Computed values

Fe (space group Fm-3m), (110) surface, 4.8 Å film by CHGNet 0.3.0 (machine-learned potential) -> γ_surf 1.9 J/m² [measured: Fe (δ, Im-3m): mean surface energy 2.22 J/m² (high temperature, near melting point)]
Ti3CN2 (space group C2/m), neutral nitrogen-on-carbon antisite (N_C), 30-atom host supercell, chemical potentials taken from the elemental phases by DFT (r2SCAN) (remark: doubtful: it includes the strain energy of another functional's geometry) -> E_form -1.7 eV
CaF2-type CoSi2, (111) surface plane, thickness t = 6.1 Å by DFT (LDA) -> N(E) within ~0.2 eV of EF 0.556 states/eV per atom
PdSeS (space group P2_1/c) by rVV10 -> unit-cell parameter a 5.723 angstrom, cell length b 5.823 angstrom, lattice parameter c 7.690 angstrom
MgAl2O4 spinel (space group Fd-3m) by DFT (PBEsol) -> ΔHf -3.1 eV/atom [measured: formation enthalpy -2299.9 kJ/mol, or -3.4053 eV/atom (spinel)]
Al2PAs (space group R3m), (11-20) surface plane, thickness t = 9.9 Å by DFT (PBE) -> electron affinity χ 4.6 eV
orthorhombic CaF2, (010) surface plane, thickness t = 3.6 Å by DFT (PBE) -> γ_surf 0.2 J/m² [measured: CaF2 (Fm-3m): surface energy 0.45 J/m² (298 K)]
HfSiC2 (space group P6_3mc), (11-20) surface plane, thickness t = 8.3 Å by DFT (PBEsol) (remark: doubtful: it includes the strain energy of another functional's geometry) -> γ_surf 1.4 J/m²